Simulation summary

Calculations on a Ga atom (bonded to 4 O; 3.90 Å from the defect) at interstitial H (charge -1; as a hydroxyl; nearest metals Ga at 2.5 Å, Zn at 2.5 Å, In at 2.6 Å, In at 2.6 Å and Zn at 3.3 Å) in amorphous InGaZnO4 generated with a cooling rate of 3 K/ps with LAK on r²SCAN geometries (remark: such values missed their lab check; a learned potential made the glass; it may ionize in a larger cell; metals trap two of the electrons, and in HSE06 such forms are almost never as stable as charge +1) yield a ⁷¹Ga quadrupolar coupling constant C_Q of 18.1 MHz.